First-principles data

We ran transition-state theory on rev-vdW-DF2//r2SCAN+rVV10 on butanethiol adsorbed on clean CoSi2(111) terminated by a Si-Co-Si trilayer (1.10 nm² supercell, gas pressure 10 Pa) (remark: not checked against measurements) and found that its log10(θ) at adsorption-desorption equilibrium for the intact molecule, 250 °C, reactions ignored is -3.8.
We ran transition-state theory on optB88-vdW//r2SCAN+rVV10 on (1-ethyl-1,4-cyclohexadiene)(ethylbenzene)ruthenium adsorbed on amorphous Ta2O5 with 4.7 OH/nm² (1.27 nm² supercell, gas pressure 10 Pa) (remark: not checked against measurements; one patch of a glass that a learned potential made; the slab has a lower form) and found that its log10(θ) at adsorption-desorption equilibrium for the intact molecule, 250 °C, reactions ignored is -0.2.
We ran transition-state theory on rev-vdW-DF2//r2SCAN+rVV10 on HfCl4 adsorbed on a full inhibitor layer of trimethoxy(propyl)silane (bound by Si(nPr)(OMe)3 + H* → SiC5H13O2* + CH4O; 2.8 per nm²), less one molecule per cell, on amorphous SiO2 with 4.1 OH/nm² (1.45 nm² supercell, gas pressure 10 Pa) (remark: not checked against measurements; one patch of a glass that a learned potential made; the slab has a lower form; with estimated vibrations) and found that its log10(θ) at adsorption-desorption equilibrium for the intact molecule, 250 °C, reactions ignored is -3.4.
When tetrakis(dimethylamido)hafnium adsorbed on a full inhibitor layer of pyrrole (bound by pyrrole + OH* → C4H4N* + H2O; 3.3 per nm²), less one molecule per cell, on amorphous HfO2 with 6.7 OH/nm² (1.19 nm² supercell, gas pressure 10 Pa) is calculated with transition-state theory on optB88-vdW//r2SCAN+rVV10 (remark: not checked against measurements; one patch of a glass that a learned potential made; with estimated vibrations), the log10(θ) at adsorption-desorption equilibrium for the intact molecule, 250 °C, reactions ignored is -2.5.
When dichlorobis(cyclopentadienyl)hafnium adsorbed on a full inhibitor layer of acetylacetone (enol) (bound by Hacac → C5H7O2* + ½ H2; 2.5 per nm²), less one molecule per cell, on clean Ru(0001) surface (1.57 nm² supercell, gas pressure 10 Pa) is calculated with transition-state theory on optB88-vdW//r2SCAN+rVV10 (remark: not checked against measurements; with estimated vibrations), the log10(θ) at adsorption-desorption equilibrium for the intact molecule, 250 °C, reactions ignored is -2.8.
We ran transition-state theory on r2SCAN+rVV10 on HfCl4 adsorbed on a full inhibitor layer of butyltrihydroxysilane (bound by Si(nBu)(OH)3 → SiC4H11O3* + ½ H2; 5.4 per nm²) on bare W(110) (1.48 nm² cell, gas at 10 Pa) (remark: not checked against measurements; with estimated vibrations) and found that its log10(θ) at adsorption-desorption equilibrium for the intact molecule, 250 °C, reactions ignored is -9.8.
We ran transition-state theory on r2SCAN+rVV10 on Mo(C6H6)2 adsorbed on a full inhibitor layer of aniline (bound by aniline → C6H6N* + ½ H2; 2.6 per nm²) on clean Mo(110) surface (1.54 nm² supercell, gas pressure 10 Pa) (remark: not checked against measurements; a structure isn't fully relaxed; with estimated vibrations) and found that its log10(θ) at adsorption-desorption equilibrium for the intact molecule, 250 °C, reactions ignored is -7.1.
When WCl5 adsorbed on a full inhibitor layer of aniline (bound by aniline → C6H6N* + ½ H2; 4.5 per nm²), less one molecule per cell, on clean (100)-oriented TiN surface (1.78 nm² supercell, gas pressure 10 Pa) is calculated with transition-state theory on r2SCAN+rVV10 (remark: not checked against measurements; the adsorbed precursor is ionized, so this holds only at about one per cell; with estimated vibrations), the log10(θ) at adsorption-desorption equilibrium for the intact molecule, 400 °C, reactions ignored is -5.9.
When trimethylaluminium adsorbed on a full inhibitor layer of butanethiol (bound by BuSH → C4H9S* + ½ H2; 6.1 per nm²) on clean Cu(111) surface (1.48 nm² supercell, gas pressure 10 Pa) is calculated with transition-state theory on optB88-vdW//r2SCAN+rVV10 (remark: not checked against measurements; with estimated vibrations), the log10(θ) at adsorption-desorption equilibrium for the intact molecule, 250 °C, reactions ignored is -8.1.
We ran transition-state theory on rev-vdW-DF2//r2SCAN+rVV10 on dimethylbis(methylcyclopentadienyl)hafnium adsorbed on a full inhibitor layer of acetic acid (bound by AcOH + NH2* → C2H3O2* + NH3; 4.3 per nm²) on amorphous Si3N4 with 4.3 NH2 and 4.3 NH per nm² (1.16 nm² cell, gas at 10 Pa) (remark: not checked against measurements; one patch of a glass that a learned potential made; the slab has a lower form; with estimated vibrations) and found that its log10(θ) at adsorption-desorption equilibrium for the intact molecule, 250 °C, reactions ignored is -7.3.
When HfCl4 adsorbed on hydroxylated (0001) surface of hexagonal La2O3 with 10.0 OH groups per nm² (1.20 nm² supercell, gas pressure 10 Pa) is calculated with transition-state theory on r2SCAN+rVV10 (remark: not checked against measurements; includes a rearrangement of the surface; the slab has a lower form; the surface has many forms, and lower ones may exist), the log10(θ) at adsorption-desorption equilibrium for the intact molecule, 250 °C, reactions ignored is 0.0.
When (dimethylamino)trimethylsilane adsorbed on hydrogen-passivated Si0.5Ge0.5(100)-(2×1) surface with a single H on every dimer atom (1.22 nm² supercell, gas pressure 10 Pa) is calculated with transition-state theory on rev-vdW-DF2//r2SCAN+rVV10 (remark: not checked against measurements; one random arrangement of the alloy), the log10(θ) at adsorption-desorption equilibrium for the intact molecule, 250 °C, reactions ignored is -9.1.
When MoO2Cl2 adsorbed on a full inhibitor layer of acetic acid (bound by AcOH + OH* → C2H3O2* + H2O; 3.4 per nm²) on amorphous WO3 with 4.1 × 10¹⁴ OH/cm² (model of W native oxide) (1.46 nm² supercell, gas pressure 10 Pa) is calculated with transition-state theory on rev-vdW-DF2//r2SCAN+rVV10 (remark: not checked against measurements; one patch of a glass that a learned potential made; with estimated vibrations), the log10(θ) at adsorption-desorption equilibrium for the intact molecule, 400 °C, reactions ignored is -8.9.
When MoO2Cl2 adsorbed on a full inhibitor layer of trimethoxy(propyl)silane (bound by Si(nPr)(OMe)3 → SiC6H15O3* + ½ H2; 1.8 per nm²), less one molecule per cell, on clean Pt(111) surface (1.67 nm² supercell, gas pressure 10 Pa) is calculated with transition-state theory on rev-vdW-DF2//r2SCAN+rVV10 (remark: not checked against measurements; with estimated vibrations), the log10(θ) at adsorption-desorption equilibrium for the intact molecule, 400 °C, reactions ignored is -2.5.
When HfI4 adsorbed on clean (001) surface of C54-type TiSi2 (1.57 nm² supercell, gas pressure 10 Pa) is calculated with transition-state theory on optB88-vdW//r2SCAN+rVV10 (remark: not checked against measurements; the slab has a lower form), the log10(θ) at adsorption-desorption equilibrium for the intact molecule, 250 °C, reactions ignored is 0.0.
We ran transition-state theory on r2SCAN+rVV10 on tricarbonyl(trimethylenemethane)ruthenium adsorbed on a full inhibitor layer of acetic acid (bound by AcOH + OH* → C2H3O2* + H2O; 5.4 per nm²) on amorphous Al2O3 with 7.2 OH/nm² (1.11 nm² supercell, gas pressure 10 Pa) (remark: not checked against measurements; one patch of a glass that a learned potential made; the reference layer relaxed to a lower form; the slab has a lower form; with estimated vibrations) and found that its log10(θ) at adsorption-desorption equilibrium for the intact molecule, 250 °C, reactions ignored is -9.2.